Simulation summary

When interstitial N paired with Mo substituting for Ru in ruthenium (No. 194) (96-site supercell, pair separation 4.28 Å, 1 common host neighbor, N coordinated by 6 Ru) is calculated with DFT-r2SCAN (remark: not checked against measurements; may not be converged with the k-mesh), the binding energy (positive if they attract) is 0.006 eV. When a pair of substitutional Ag and P atoms on the Cu sublattice of copper (No. 225) (4.38 Å pair in a 108-site cell, parent sites 4.37 Å apart, 2 host atoms common to both first shells) is calculated with RPBE on rescaled r2SCAN geometries (remark: the same calculation in r2SCAN missed its lab check on indium's pairs in Cu and Ag), the binding energy (positive if they attract) is 0.003 eV. When the Cu-F pair (Cu on Al's site and F off-centre on a vacant Al site) in Al (Fm-3m) (108-site supercell) is calculated with PBEsol on rescaled r2SCAN geometries (remark: the same calculation in r2SCAN missed its lab check on indium's pairs in Cu and Ag; may include binding to the vacancy beside F; may not be converged with the k-mesh), the binding energy (of the most stable configuration found, positive if they attract) is 0.053 eV. We ran rev-vdW-DF2 on r2SCAN+rVV10 geometries on graphene (free-standing) with a divacancy whose 4 rim atoms are N instead of C, plus one S atom (remark: barely checked against measurements) and found that its binding energy (at its deepest site, against the free atom, positive if bound) is 2.34 eV and its energy relative to an adatom on the pristine sheet (at its deepest site) is -1.50 eV. When interstitial O paired with Ta substituting for Mo in molybdenum (No. 229) (supercell: 108 sites, separation: 3.76 Å, shared host neighbors: none, Mo neighbors of O: 4) is calculated with DFT-r2SCAN (remark: not checked against measurements), the binding energy (positive if they attract) is 0.027 eV. We ran rev-vdW-DF2 on r2SCAN+rVV10 geometries on one Sc atom on a free-standing 1H-WSe₂ sheet missing one complete WSe_6 trigonal prism (remark: the same calculation in r2SCAN+rVV10 missed its lab check; the empty opening is metastable) and found that its binding energy (at its deepest site, against the free atom, positive if bound) is 6.96 eV, its energy relative to the free atom (at the transition state for passing through) is -6.53 eV, its energy relative to an adatom on the pristine sheet (at its deepest site) is -5.47 eV and its energy relative to an adatom on the pristine sheet (at the transition state for passing through) is -5.04 eV. When one Br atom on free-standing pristine monolayer 1H-MoS2 is calculated with RPBE-D3(0) on r2SCAN+rVV10 geometries (remark: barely checked against measurements), the binding energy (at its deepest site, against the free atom, positive if bound) is 0.72 eV and the energy relative to ½ Br2 (at its deepest site) is 0.40 eV. We ran DFT-r2SCAN on the complex of substitutional Ru_Ir with off-centre O_Ir in iridium (No. 225) (periodic simulation cell of 108 sites) (remark: this method missed its lab check on indium's pairs in Cu and Ag; may include binding to the vacancy beside O) and found that its binding energy (of the most stable configuration found, positive if they attract) is 0.235 eV. When Zr single atom + V_Se(top) + V_Se(bottom), nearest pair, in free-standing 1T-PtSe₂ monolayer is calculated with rev-vdW-DF2 on r2SCAN+rVV10 geometries (remark: the same calculation in r2SCAN+rVV10 missed its lab check; at its deepest site the atom has taken the place of one Pt, which it pushed off; a lower state that displaces an atom of the sheet isn't counted), the binding energy (at its deepest site, against the free atom, positive if bound) is 8.13 eV and the energy relative to an adatom on the pristine sheet (at its deepest site) is -4.07 eV. When Y single atom + V_Se(top) + V_Se(bottom), nearest pair, in free-standing 1T-HfSe₂ monolayer is calculated with rev-vdW-DF2 on r2SCAN+rVV10 geometries (remark: the same calculation in r2SCAN+rVV10 missed its lab check; the empty opening is metastable), the binding energy (at its deepest site, against the free atom, positive if bound) is 4.40 eV and the energy relative to an adatom on the pristine sheet (at its deepest site) is -0.05 eV. When interstitial N paired with Mn substituting for Co in cobalt (No. 225) (108-site supercell, pair separation 3.96 Å, 1 common host neighbor, N coordinated by 6 Co) is calculated with DFT-r2SCAN (remark: not checked against measurements; r2SCAN overstates cobalt's moment), the binding energy (positive if they attract) is -0.006 eV. We ran rev-vdW-DF2 on r2SCAN+rVV10 geometries on single Re atom on Se-deficient freestanding monolayer 1H-MoSe₂, one Se atom removed from the top surface (remark: the same calculation in r2SCAN+rVV10 missed its lab check) and found that its binding energy (at its deepest site, against the free atom, positive if bound) is 4.83 eV and its energy relative to an adatom on the pristine sheet (at its deepest site) is -3.43 eV.